According to DFT-r2SCAN, a (11-20)-oriented trigonal YScPd2Ga2 surface (space group P-3m1) (6.6 Å slab) has a work function φ of 3.97 eV.